Calculated properties

Q: What does rev-vdW-DF2 give for solid Co(C8H15N2O)2 (C8H15N2O has SMILES CC([O-])=C(C)N=NC(C)(C)C) (crystal type: molecular, space group: P21212, formula units per primitive cell: 6)?
A: The mean bond length ⟨d(Co–O)⟩ is 1.913 angstrom, the mean bond length ⟨d(Co–N)⟩ is 1.910 angstrom, the shortest intermolecular H···H distance is 2.02 angstrom, the closest intermolecular C···H contact is 2.73 angstrom, the closest intermolecular N···H contact is 2.74 angstrom and the closest intermolecular Co···C contact is 3.85 angstrom.